Relaxed structures from a DFT study of these cases:
- an N vacancy with added H near the interface of Si3N4 on the polar faces of GaN
- an N vacancy near the interface of Si3N4 on the polar faces of GaN

They can include metastable forms and reference structures, such as a clean host or a free molecule. Learned potentials proposed many of the starting structures, and made any amorphous part.

A periodic cell (Ga75H22N145Si50), relaxed in r2SCAN:
292
Lattice="11.4786 0 0 -0.4415 11.4701 0 -0.2932 -0.2245 23.9293" pbc="T T T"
H 7.205 10.379 0.065
N 10.202 1.216 0.485
N -0.004 6.585 0.57
N 9.158 4.381 0.678
N 7.009 1.964 0.82
N 6.125 5 0.767
N 2.189 8.856 0.818
N 10.566 9.618 0.795
N 1.721 0.423 0.876
N 3.824 2.72 0.888
N 0.755 3.537 0.858
N 3.051 5.774 0.852
N 8.308 7.352 0.936
N 5.278 8.083 0.896
N 4.397 11.105 0.874
N 7.461 10.411 1.049
Ga 8.759 2.485 1.258
Ga 1.774 7.028 1.337
Ga 9.271 10.964 1.337
Ga 0.431 1.657 1.395
Ga 5.694 3.175 1.401
Ga 10.932 4.843 1.423
Ga 4.743 6.268 1.414
Ga 10.135 7.832 1.362
Ga 0.865 10.174 1.386
Ga 6.592 0.285 1.532
Ga 3.409 0.895 1.473
Ga 2.571 4.09 1.475
Ga 7.843 5.558 1.457
Ga 3.933 9.345 1.493
Ga 7.015 8.626 1.558
N 8.81 2.507 3.278
N 10.967 4.828 3.341
N 1.694 7.094 3.332
N 10.111 7.848 3.317
N 9.244 10.939 3.314
N 3.491 0.953 3.423
N 0.372 1.741 3.36
N 5.665 3.269 3.367
N 2.571 4.013 3.414
N 7.88 5.552 3.377
N 4.816 6.325 3.379
N 3.919 9.368 3.413
N 0.829 10.122 3.362
N 6.562 0.209 3.46
N 7.013 8.617 3.464
Ga 1.699 0.45 3.986
Ga 10.105 1.242 3.996
Ga 7.027 2.019 3.972
Ga 3.909 2.746 4.02
Ga 0.808 3.514 4
Ga 9.214 4.272 3.983
Ga 6.106 5.039 4.011
Ga 3.025 5.817 3.973
Ga -0.046 6.6 4.003
Ga 8.357 7.336 4.01
Ga 5.239 8.09 4.048
Ga 2.132 8.86 4.01
Ga 10.549 9.646 3.974
Ga 7.482 10.426 4.015
Ga 4.358 11.162 4.057
N 7.017 2.012 5.938
N 9.22 4.289 5.931
N 3.028 5.818 5.936
N 8.35 7.351 5.949
N 10.541 9.654 5.929
N 1.698 0.47 5.956
N 10.104 1.24 5.955
N 3.91 2.761 5.97
N 0.815 3.525 5.952
N 6.123 5.05 5.953
N -0.062 6.588 5.951
N 5.238 8.107 5.98
N 2.139 8.881 5.958
N 7.471 10.423 5.963
N 4.353 11.172 5.996
Ga 6.571 0.226 6.575
Ga 3.457 0.983 6.603
Ga 0.392 1.747 6.612
Ga 8.776 2.51 6.58
Ga 5.677 3.266 6.582
Ga 2.583 4.038 6.587
Ga 10.983 4.797 6.584
Ga 7.89 5.565 6.558
Ga 4.789 6.314 6.58
Ga 1.715 7.092 6.574
Ga 10.109 7.886 6.582
Ga 7.016 8.633 6.559
Ga 3.904 9.383 6.587
Ga 0.821 10.163 6.598
Ga 9.236 10.927 6.592
N 6.558 0.223 8.534
N 8.772 2.521 8.528
N 5.668 3.27 8.531
N 2.581 4.04 8.545
N 10.99 4.8 8.537
N 7.886 5.585 8.498
N 4.793 6.312 8.526
N 1.713 7.095 8.513
N 10.107 7.918 8.53
N 7.01 8.644 8.503
N 3.902 9.378 8.522
N 9.238 10.937 8.546
N 3.458 0.994 8.556
N 0.403 1.755 8.582
N 0.826 10.17 8.562
Ga 7.001 2.014 9.149
Ga 9.206 4.318 9.132
Ga 6.131 5.048 9.144
Ga -0.063 6.611 9.111
Ga 8.341 7.371 9.109
Ga 5.242 8.105 9.101
Ga 7.464 10.427 9.125
Ga 4.328 11.165 9.135
Ga 1.72 0.467 9.249
Ga 10.104 1.256 9.174
Ga 3.901 2.777 9.202
Ga 0.842 3.538 9.236
Ga 3.021 5.819 9.175
Ga 2.139 8.872 9.165
Ga 10.558 9.691 9.244
N -0.097 6.641 11.025
N 8.339 7.402 11.041
N 5.263 8.088 11.037
N 10.089 1.281 11.114
N 6.995 2.013 11.107
N 9.185 4.358 11.064
N 6.139 5.035 11.096
N 3.017 5.833 11.119
N 2.149 8.84 11.101
N 7.465 10.439 11.082
N 4.299 11.124 11.073
N 1.737 0.459 11.22
N 3.9 2.793 11.157
N 0.838 3.561 11.239
N 10.566 9.747 11.261
Ga 6.505 0.207 11.608
Ga 7.006 8.646 11.603
Ga 8.774 2.573 11.696
Ga 5.671 3.268 11.739
Ga 10.95 4.88 11.657
Ga 7.865 5.65 11.719
Ga 4.801 6.313 11.688
Ga 1.645 7.062 11.722
Ga 10.092 7.921 11.729
Ga 3.924 9.317 11.677
Ga 3.509 0.989 11.831
Ga 0.381 1.737 11.838
Ga 9.178 11.024 11.796
Ga 2.617 4.093 11.926
Ga 0.935 10.129 11.922
H 3.85 1.11 13.389
H 0.269 1.518 13.376
N 6.363 0.059 13.473
N 8.872 2.896 13.567
N 10.73 5.19 13.587
N 5.053 6.227 13.578
N 1.325 7.112 13.627
N 9.973 7.852 13.633
N 4.029 8.748 13.629
N 7.021 8.65 13.599
N 8.041 5.839 13.658
N 5.654 3.21 13.824
N 2.986 4.357 13.796
N 1.605 9.835 13.761
N 8.643 11.327 13.847
H 6.623 3.497 14.012
H -0.072 4.53 14.011
Si 9.085 4.556 14.095
H 4.119 9.671 14.076
Si 8.391 7.488 14.193
Si 7.069 10.452 14.174
Si 4.583 4.756 14.343
Si -0.262 6.831 14.264
Si 5.401 7.74 14.29
Si 2.335 8.318 14.281
H 0.569 2.667 14.446
H 9.409 10.866 14.363
Si 5.817 1.406 14.47
Si 8.872 1.581 14.707
N 0.609 3.417 15.14
Si 1.307 10.596 15.211
Si 2.201 4.024 15.298
N 1.782 0.801 15.528
N 7.308 1.527 15.458
N 9.209 4.241 15.745
N 4.92 0.682 15.812
N 10.252 1.702 15.784
N -0.347 10.496 15.786
N 3.385 2.918 15.928
N 5.558 7.835 15.915
N 2.734 7.9 15.939
N 8.368 7.895 15.871
N 6.854 10.322 15.864
N -0.444 6.784 16.017
Si 10.65 3.374 16.129
N 4.602 5.121 16.069
Si 0.116 0.726 16.265
Si 3.277 1.294 16.261
H 9.095 5.016 16.389
N 1.951 5.371 16.384
Si 6.599 0.314 16.498
Si 6.882 8.662 16.455
Si 3.401 6.359 16.598
Si 9.725 7.592 16.869
Si 2.584 9.351 16.92
Si 4.396 3.669 17.073
Si 0.481 5.757 17.179
H 6.507 2.685 17.281
Si -0.233 10.17 17.461
N 11.047 4.164 17.584
N 5.618 2.645 17.778
H 6.688 6.137 17.833
N 2.861 1.278 17.918
N 10.183 8.933 17.868
N -0.1 0.361 17.985
N 1.349 9.891 18.047
N 9.302 6.412 18.056
N 7.032 8.958 18.142
N 7.017 0.4 18.172
H 2.486 0.403 18.254
N 3.781 6.648 18.288
N 3.328 3.971 18.376
N 0.542 6.739 18.655
Si 7.816 5.999 18.774
Si 3.608 8.282 18.806
Si 7.4 10.529 18.863
Si 2.677 2.549 19.041
Si 9.947 3.852 18.973
Si 5.851 1.388 19.121
N 9.601 2.183 19.128
H 8.606 2.084 19.299
N 8.211 4.414 19.289
Si 10.484 6.451 19.346
Si 10.416 0.698 19.406
Si 3.764 5.259 19.383
N 8.993 10.727 19.432
Si 9.938 9.228 19.547
Si 6.601 8.289 19.657
Si 1.406 9.967 19.807
N 5.053 -0.007 19.879
N 1.197 2.814 19.952
N 10.787 4.892 20.049
N 4.899 8.39 20.044
N 2.325 8.479 19.956
N 5.268 4.695 20.157
N 7.362 6.905 20.246
Si 1.501 7.02 20.183
N 3.732 2.123 20.296
N 2.312 5.504 20.341
N 9.797 7.702 20.276
N 6.413 2.391 20.441
Si 6.981 4.02 20.408
N -0.169 9.782 20.371
N 6.803 9.887 20.361
N 2.119 0.11 20.459
Si 0.92 4.419 20.609
H 4.593 7.723 20.756
Si 4.866 3.145 20.905
Si 5.047 10.094 20.909
Si 3.747 0.399 20.962
H -0.402 10.54 21.02
Si 1.159 1.425 21.074
N 11.014 0.83 21.175
Si 8.66 7.328 21.479
H 0.167 8.181 21.609
N 0.575 7.248 21.678
N 3.523 10.162 21.743
Si 7.465 10.137 21.973
N 7.287 4.308 22.145
N 8.481 0.311 22.157
N 0.631 4.725 22.322
N 8.306 8.727 22.342
N 9.457 5.968 22.376
H 7.663 0.799 22.535
Si 9.877 1.23 22.523
N 10.077 2.975 22.537
N 4.493 3.623 22.501
H 5.428 6.127 22.543
N 5.827 10.306 22.532
N 4.134 0.979 22.574
N 1.656 2.219 22.555
Si -0.271 6.139 22.702
Si 8.902 4.336 22.824
Si 5.741 4.734 22.951
Si 3.397 2.391 23.095
Si 0.343 3.262 23.069
Si 4.286 10.931 23.076
H 1.954 8.664 23.726
H 10.193 9.374 23.704
H 5.02 7.907 23.807
H 7.978 7.275 23.854

A periodic cell (Ga75H22N145Si50), relaxed in r2SCAN:
292
Lattice="11.4786 0 0 -0.4415 11.4701 0 -0.2932 -0.2245 23.9293" pbc="T T T"
H 7.19 10.374 0.062
N 10.199 1.215 0.488
N -0.008 6.583 0.573
N 9.16 4.38 0.681
N 7.008 1.964 0.829
N 6.125 5 0.769
N 2.185 8.853 0.817
N 10.561 9.616 0.795
N 1.717 0.422 0.882
N 3.823 2.718 0.889
N 0.752 3.535 0.861
N 3.047 5.771 0.861
N 8.305 7.351 0.935
N 5.273 8.08 0.89
N 4.394 11.1 0.865
N 7.454 10.409 1.046
Ga 8.758 2.484 1.255
Ga 1.771 7.026 1.333
Ga 9.263 10.962 1.33
Ga 0.427 1.656 1.395
Ga 5.692 3.177 1.395
Ga 10.931 4.842 1.423
Ga 4.743 6.268 1.408
Ga 10.13 7.83 1.359
Ga 0.861 10.17 1.38
Ga 6.584 0.282 1.524
Ga 3.412 0.889 1.462
Ga 2.57 4.084 1.473
Ga 7.841 5.557 1.454
Ga 7.009 8.623 1.549
Ga 3.932 9.343 1.485
N 8.808 2.506 3.281
N 10.964 4.827 3.344
N 1.69 7.092 3.334
N 10.107 7.847 3.318
N 9.239 10.937 3.313
N 3.489 0.95 3.42
N 0.368 1.74 3.362
N 5.661 3.269 3.368
N 2.568 4.011 3.416
N 7.878 5.551 3.378
N 4.813 6.323 3.38
N 3.916 9.365 3.411
N 0.825 10.12 3.362
N 6.558 0.207 3.458
N 7.008 8.615 3.461
Ga 1.697 0.448 3.977
Ga 10.101 1.239 3.991
Ga 7.023 2.017 3.964
Ga 3.907 2.743 4.014
Ga 0.804 3.513 3.997
Ga 9.211 4.27 3.98
Ga 6.103 5.037 4.007
Ga 3.022 5.815 3.966
Ga -0.05 6.599 4.001
Ga 8.352 7.335 4.005
Ga 5.235 8.088 4.043
Ga 2.129 8.858 4.005
Ga 10.544 9.645 3.968
Ga 7.477 10.424 4.008
Ga 4.354 11.159 4.051
N 7.013 2.01 5.936
N 9.215 4.288 5.933
N 3.024 5.817 5.935
N 8.345 7.35 5.949
N 10.535 9.653 5.928
N 1.694 0.468 5.953
N 10.099 1.238 5.955
N 3.906 2.76 5.969
N 0.811 3.524 5.952
N 6.119 5.049 5.953
N -0.066 6.587 5.953
N 5.234 8.106 5.981
N 2.135 8.88 5.958
N 7.466 10.421 5.962
N 4.348 11.17 5.995
Ga 6.567 0.224 6.568
Ga 3.453 0.982 6.595
Ga 0.387 1.746 6.605
Ga 8.771 2.508 6.574
Ga 5.673 3.264 6.576
Ga 2.579 4.037 6.581
Ga 10.979 4.796 6.58
Ga 7.886 5.564 6.554
Ga 4.785 6.312 6.575
Ga 1.711 7.09 6.57
Ga 10.103 7.885 6.576
Ga 7.011 8.632 6.555
Ga 3.9 9.382 6.582
Ga 0.816 10.162 6.59
Ga 9.23 10.925 6.587
N 6.554 0.221 8.533
N 8.767 2.519 8.527
N 5.664 3.268 8.53
N 2.577 4.039 8.543
N 10.985 4.798 8.537
N 7.882 5.583 8.5
N 4.788 6.311 8.526
N 1.708 7.093 8.515
N 10.1 7.917 8.53
N 7.004 8.642 8.504
N 3.898 9.377 8.524
N 9.231 10.935 8.546
N 3.454 0.994 8.552
N 0.396 1.756 8.579
N 0.82 10.169 8.56
Ga 6.997 2.012 9.144
Ga 9.201 4.315 9.127
Ga 6.126 5.046 9.141
Ga -0.071 6.609 9.104
Ga 8.335 7.369 9.107
Ga 5.237 8.103 9.096
Ga 7.458 10.425 9.123
Ga 4.324 11.168 9.127
Ga 1.714 0.469 9.237
Ga 10.099 1.255 9.17
Ga 3.897 2.776 9.197
Ga 0.839 3.537 9.23
Ga 3.018 5.816 9.171
Ga 2.133 8.872 9.156
Ga 10.551 9.689 9.236
N -0.106 6.64 11.023
N 8.331 7.399 11.043
N 5.254 8.086 11.042
N 10.084 1.278 11.114
N 6.993 2.01 11.105
N 9.181 4.354 11.062
N 6.132 5.033 11.097
N 3.013 5.832 11.121
N 2.14 8.844 11.103
N 7.458 10.433 11.086
N 4.294 11.129 11.069
N 1.729 0.465 11.207
N 3.896 2.793 11.155
N 0.838 3.563 11.238
N 10.558 9.745 11.261
Ga 6.501 0.207 11.608
Ga 6.997 8.641 11.604
Ga 8.77 2.569 11.694
Ga 5.668 3.263 11.732
Ga 10.946 4.875 11.65
Ga 7.862 5.643 11.715
Ga 4.797 6.308 11.692
Ga 1.637 7.058 11.7
Ga 10.083 7.92 11.726
Ga 3.92 9.325 11.651
Ga 3.498 0.991 11.83
Ga 0.376 1.74 11.834
Ga 9.171 11.022 11.795
Ga 2.617 4.09 11.929
Ga 0.921 10.144 11.9
H 3.802 1.099 13.387
H 0.275 1.526 13.374
N 6.357 0.058 13.473
N 8.874 2.889 13.568
N 10.732 5.189 13.583
N 5.051 6.224 13.589
N 1.318 7.137 13.617
N 9.962 7.848 13.635
N 6.998 8.633 13.611
N 4.022 8.753 13.646
N 8.037 5.827 13.655
N 5.664 3.204 13.822
N 2.998 4.356 13.802
N 1.609 9.877 13.752
N 8.64 11.314 13.849
H 6.637 3.49 13.999
H -0.067 4.532 14.011
Si 9.086 4.548 14.095
H 4.132 9.688 14.065
Si 8.38 7.473 14.196
Si 2.332 8.366 14.196
Si 7.059 10.448 14.181
Si 4.602 4.737 14.347
Si -0.273 6.827 14.255
Si 5.396 7.737 14.293
H 0.588 2.684 14.447
H 9.407 10.85 14.362
Si 5.835 1.405 14.483
Si 8.882 1.573 14.708
N 0.621 3.434 15.141
Si 1.337 10.639 15.214
Si 2.219 4.027 15.308
N 1.791 0.837 15.524
N 7.323 1.513 15.463
N 9.223 4.243 15.745
N 4.927 0.692 15.813
N 10.268 1.702 15.772
N -0.308 10.499 15.789
N 3.406 2.932 15.939
N 5.471 7.856 15.936
N 8.342 7.863 15.873
N 6.829 10.303 15.861
N -0.405 6.795 16.02
N 2.591 7.883 15.957
Si 10.659 3.372 16.128
N 4.66 5.1 16.077
H 1.625 7.557 16.129
Si 0.129 0.733 16.273
Si 3.289 1.308 16.272
H 9.095 5.01 16.397
N 1.989 5.38 16.397
Si 6.604 0.308 16.514
Si 6.854 8.648 16.478
Si 3.496 6.318 16.635
Si 9.724 7.591 16.874
Si 2.678 9.481 17.009
Si 4.425 3.654 17.102
Si 0.494 5.714 17.209
H 6.541 2.693 17.32
Si -0.219 10.178 17.468
N 11.06 4.15 17.586
N 5.639 2.623 17.789
H 6.71 6.125 17.823
N 2.862 1.3 17.922
N 10.206 8.931 17.86
N -0.094 0.37 17.981
N 9.318 6.402 18.048
N 7.089 8.939 18.139
N 1.363 9.919 18.053
N 7.036 0.383 18.176
H 2.493 0.432 18.278
N 3.804 6.648 18.299
N 3.354 3.986 18.391
N 0.558 6.724 18.653
Si 7.825 6.011 18.783
Si 3.66 8.262 18.9
Si 7.416 10.504 18.873
Si 9.946 3.853 18.987
Si 5.879 1.362 19.143
N 9.604 2.183 19.126
Si 2.692 2.566 19.057
H 8.613 2.084 19.317
N 8.222 4.419 19.292
Si 10.495 6.453 19.346
Si 10.421 0.699 19.41
Si 3.792 5.271 19.418
N 9.013 10.727 19.42
Si 9.943 9.228 19.545
Si 6.545 8.29 19.658
Si 1.414 9.976 19.828
N 5.063 -0.003 19.889
N 2.3 8.482 19.942
N 1.202 2.823 19.953
N 10.798 4.894 20.048
N 4.909 8.462 19.985
N 5.288 4.683 20.167
N 7.368 6.912 20.232
Si 1.513 7.019 20.202
N 3.732 2.131 20.314
N 9.805 7.701 20.27
N 6.435 2.387 20.447
Si 6.991 4.024 20.415
N 2.322 5.504 20.352
N -0.166 9.788 20.369
N 6.834 9.881 20.366
N 2.124 0.124 20.454
Si 0.93 4.422 20.618
Si 4.885 3.133 20.916
Si 5.02 10.011 20.874
Si 3.761 0.396 20.966
H -0.409 10.551 21.01
Si 1.165 1.431 21.075
N 11.018 0.835 21.174
Si 8.651 7.33 21.469
H 0.164 8.179 21.611
N 0.574 7.248 21.685
N 3.5 10.17 21.73
Si 7.452 10.12 21.973
N 8.479 0.299 22.164
N 7.294 4.305 22.152
N 0.631 4.725 22.328
N 9.458 5.966 22.372
N 8.318 8.72 22.354
H 7.657 0.794 22.522
Si 9.871 1.226 22.522
N 10.077 2.972 22.539
N 4.504 3.621 22.508
H 5.435 6.131 22.54
N 5.812 10.268 22.526
N 4.148 0.979 22.579
N 1.659 2.22 22.558
Si -0.276 6.138 22.703
Si 8.905 4.337 22.825
Si 5.744 4.744 22.948
Si 3.406 2.388 23.093
Si 0.344 3.259 23.071
Si 4.289 10.914 23.056
H 1.955 8.66 23.724
H 10.178 9.367 23.704
H 5.013 7.905 23.8
H 7.978 7.281 23.853

A periodic cell (Ga75H22N145Si50), relaxed in r2SCAN:
292
Lattice="11.4786 0 0 -0.4415 11.4701 0 -0.2932 -0.2245 23.9293" pbc="T T T"
H 7.189 10.368 0.059
N 10.197 1.212 0.486
N -0.015 6.576 0.578
N 9.154 4.376 0.68
N 7.003 1.96 0.823
N 6.122 4.997 0.769
N 2.18 8.848 0.818
N 10.558 9.612 0.795
N 1.714 0.418 0.873
N 3.819 2.716 0.887
N 0.749 3.531 0.859
N 3.043 5.768 0.857
N 8.303 7.348 0.936
N 5.27 8.077 0.889
N 4.386 11.096 0.857
N 7.45 10.406 1.043
Ga 8.752 2.48 1.258
Ga 1.768 7.022 1.338
Ga 9.26 10.958 1.331
Ga 0.426 1.651 1.397
Ga 5.689 3.174 1.397
Ga 10.926 4.836 1.428
Ga 4.738 6.265 1.41
Ga 10.126 7.828 1.365
Ga 0.858 10.169 1.382
Ga 6.579 0.279 1.52
Ga 3.406 0.887 1.462
Ga 2.567 4.083 1.475
Ga 7.838 5.554 1.457
Ga 3.929 9.34 1.486
Ga 7.005 8.62 1.551
N 8.807 2.504 3.28
N 10.963 4.823 3.345
N 1.689 7.09 3.334
N 10.107 7.845 3.32
N 9.238 10.935 3.311
N 3.487 0.949 3.417
N 0.369 1.737 3.361
N 5.66 3.266 3.367
N 2.567 4.009 3.416
N 7.877 5.549 3.378
N 4.812 6.321 3.379
N 3.915 9.364 3.409
N 0.825 10.119 3.361
N 6.556 0.205 3.453
N 7.008 8.614 3.461
Ga 1.697 0.446 3.983
Ga 10.101 1.237 3.994
Ga 7.022 2.014 3.966
Ga 3.906 2.741 4.017
Ga 0.805 3.51 4.001
Ga 9.21 4.268 3.983
Ga 6.102 5.036 4.009
Ga 3.022 5.813 3.971
Ga -0.05 6.597 4.004
Ga 8.352 7.333 4.008
Ga 5.234 8.087 4.044
Ga 2.129 8.857 4.007
Ga 10.544 9.644 3.971
Ga 7.476 10.423 4.009
Ga 4.353 11.158 4.052
N 7.015 2.009 5.935
N 9.218 4.287 5.933
N 3.026 5.816 5.936
N 8.348 7.35 5.949
N 10.539 9.653 5.928
N 1.697 0.467 5.955
N 10.102 1.238 5.955
N 3.908 2.759 5.97
N 0.814 3.523 5.954
N 6.121 5.048 5.953
N -0.063 6.586 5.954
N 5.236 8.106 5.98
N 2.138 8.879 5.957
N 7.469 10.422 5.96
N 4.351 11.17 5.994
Ga 6.569 0.224 6.572
Ga 3.456 0.981 6.602
Ga 0.391 1.744 6.611
Ga 8.774 2.507 6.577
Ga 5.675 3.264 6.579
Ga 2.582 4.036 6.587
Ga 10.982 4.795 6.584
Ga 7.888 5.563 6.557
Ga 4.788 6.312 6.578
Ga 1.715 7.091 6.574
Ga 10.107 7.884 6.58
Ga 7.014 8.632 6.556
Ga 3.902 9.382 6.585
Ga 0.819 10.161 6.596
Ga 9.234 10.925 6.59
N 6.559 0.223 8.533
N 8.773 2.52 8.528
N 5.669 3.27 8.53
N 2.583 4.04 8.547
N 10.992 4.799 8.538
N 7.887 5.584 8.499
N 4.794 6.312 8.526
N 1.715 7.095 8.516
N 10.109 7.918 8.53
N 7.011 8.645 8.502
N 3.902 9.378 8.523
N 9.24 10.936 8.546
N 3.459 0.993 8.557
N 0.405 1.754 8.583
N 0.827 10.17 8.562
Ga 7.002 2.014 9.148
Ga 9.208 4.317 9.13
Ga 6.131 5.047 9.143
Ga -0.062 6.61 9.109
Ga 8.342 7.371 9.107
Ga 5.243 8.105 9.098
Ga 7.465 10.428 9.123
Ga 4.33 11.165 9.134
Ga 1.721 0.466 9.249
Ga 10.106 1.256 9.172
Ga 3.903 2.776 9.202
Ga 0.844 3.537 9.236
Ga 3.024 5.818 9.176
Ga 2.14 8.873 9.167
Ga 10.56 9.691 9.243
N -0.094 6.642 11.025
N 8.342 7.403 11.04
N 5.267 8.088 11.036
N 10.094 1.283 11.113
N 7 2.016 11.107
N 9.19 4.359 11.063
N 6.141 5.036 11.096
N 3.022 5.834 11.122
N 2.151 8.844 11.108
N 7.469 10.441 11.082
N 4.304 11.126 11.074
N 1.739 0.459 11.223
N 3.903 2.794 11.159
N 0.843 3.563 11.243
N 10.572 9.749 11.266
Ga 6.51 0.211 11.607
Ga 7.008 8.648 11.599
Ga 8.779 2.574 11.695
Ga 5.674 3.27 11.739
Ga 10.954 4.881 11.657
Ga 7.869 5.649 11.714
Ga 4.806 6.315 11.692
Ga 1.648 7.062 11.72
Ga 10.095 7.922 11.726
Ga 3.93 9.318 11.673
Ga 3.511 0.99 11.834
Ga 0.384 1.738 11.838
Ga 9.183 11.026 11.793
Ga 2.623 4.094 11.93
Ga 0.94 10.132 11.929
H 3.826 1.104 13.392
H 0.275 1.52 13.379
N 6.375 0.072 13.473
N 8.892 2.896 13.567
N 10.736 5.196 13.59
N 5.061 6.235 13.585
N 1.328 7.114 13.626
N 9.976 7.856 13.631
N 4.034 8.749 13.626
N 7.025 8.655 13.595
N 8.047 5.838 13.652
N 5.664 3.216 13.829
N 2.997 4.358 13.802
N 1.62 9.835 13.79
N 8.655 11.333 13.846
H 6.633 3.509 14.012
H -0.062 4.539 14.011
Si 9.093 4.558 14.094
H 4.12 9.675 14.068
Si 8.392 7.488 14.183
Si 7.078 10.459 14.172
Si -0.26 6.839 14.265
Si 5.408 7.751 14.295
Si 2.345 8.31 14.279
H 0.578 2.68 14.441
Si 4.592 4.765 14.35
H 9.422 10.867 14.357
Si 5.844 1.418 14.476
Si 8.893 1.584 14.708
N 0.619 3.423 15.143
Si 1.319 10.609 15.228
Si 2.212 4.032 15.306
N 1.805 0.81 15.537
N 7.331 1.536 15.462
N 9.216 4.245 15.745
N 4.942 0.694 15.813
N 10.271 1.71 15.796
N -0.347 10.52 15.768
N 2.735 7.912 15.939
N 5.553 7.863 15.921
N 8.361 7.883 15.859
N 6.87 10.331 15.859
N 3.384 2.927 15.951
N -0.441 6.804 16.023
Si 10.661 3.387 16.132
N 4.606 5.13 16.076
Si 0.149 0.752 16.266
Si 3.308 1.299 16.27
H 9.09 5.015 16.392
N 1.954 5.385 16.383
Si 6.625 0.322 16.503
Si 6.891 8.675 16.465
Si 3.406 6.369 16.612
Si 9.699 7.578 16.868
Si 2.705 9.358 16.924
Si 4.407 3.68 17.09
Si 0.483 5.766 17.175
H 6.525 2.712 17.289
Si -0.337 10.175 17.426
N 11.06 4.187 17.581
N 5.633 2.651 17.779
H 6.699 6.129 17.821
N 2.899 1.283 17.93
N 10.115 8.938 17.868
N -0.044 0.349 17.99
N 9.307 6.403 18.058
N 7.097 8.962 18.135
N 1.207 9.608 18.057
N 7.051 0.409 18.171
H 0.978 8.592 18.204
N 3.768 6.653 18.296
H 2.692 0.411 18.385
N 3.336 3.99 18.387
N 0.549 6.79 18.655
Si 7.81 6.01 18.785
Si 3.656 8.264 18.899
Si 7.418 10.523 18.869
Si 2.684 2.571 19.046
Si 9.949 3.873 18.971
Si 5.885 1.38 19.122
H 8.624 2.066 19.115
N 9.629 2.195 19.096
N 8.217 4.418 19.293
Si 10.485 6.469 19.348
Si 10.436 0.715 19.412
Si 3.78 5.279 19.404
N 9.016 10.754 19.424
Si 6.546 8.305 19.645
Si 9.915 9.238 19.568
N 5.059 0.017 19.872
N 1.181 2.82 19.934
Si 1.402 9.959 19.924
N 10.804 4.913 20.037
N 2.301 8.477 19.978
N 4.909 8.476 19.975
N 5.275 4.69 20.161
N 7.358 6.921 20.229
Si 1.513 7.011 20.242
N 3.694 2.144 20.331
N 9.798 7.707 20.283
N 2.123 0.123 20.425
N 6.41 2.393 20.442
Si 6.983 4.021 20.413
N 2.31 5.497 20.355
N -0.189 9.785 20.415
N 6.833 9.896 20.36
Si 0.919 4.419 20.616
Si 4.865 3.144 20.909
Si 5.018 10.026 20.858
Si 3.764 0.412 20.958
H -0.44 10.575 21.025
Si 1.163 1.444 21.067
N 11.021 0.84 21.17
Si 8.635 7.33 21.473
H 0.148 8.173 21.634
N 0.568 7.247 21.709
N 3.49 10.183 21.708
Si 7.441 10.125 21.972
N 7.286 4.302 22.149
N 8.474 0.301 22.165
N 0.619 4.721 22.325
N 9.447 5.964 22.372
N 8.305 8.725 22.352
H 7.654 0.799 22.525
Si 9.864 1.226 22.527
N 10.071 2.97 22.535
N 4.496 3.626 22.505
H 5.434 6.131 22.541
N 5.798 10.274 22.513
N 4.141 0.981 22.574
N 1.654 2.221 22.551
Si -0.289 6.13 22.714
Si 8.895 4.333 22.826
Si 5.739 4.743 22.949
Si 4.277 10.914 23.05
Si 3.403 2.392 23.092
Si 0.336 3.255 23.072
H 1.947 8.651 23.725
H 10.175 9.363 23.704
H 5.011 7.9 23.799
H 7.975 7.275 23.854
